Computed values

At the DFT (PBEsol) level, tetragonal Ca2PdH4 (space group I4/mmm, no. 139) (remark: without LO-TO splitting) shows a highest zone-center phonon of 1776 cm-1.
According to DFT (PBEsol), trigonal Mg2CdP2 (space group P3m1, no. 156) has an electron effective mass of 0.24 m_e.
According to DFT (PBEsol), BiSbV2O8 (space group P2) (+4.5% biaxial strain in the (100) plane) has a mean electronic relative permittivity of 4.389 and a long-wavelength refractive index (mean over directions) of 2.095.
At the DFT (PBEsol) level, orthorhombic ordered RbTa0.5Nb0.5O3 (space group Imm2, no. 44) (remark: without LO-TO splitting) shows a highest zone-center phonon of 863 cm-1.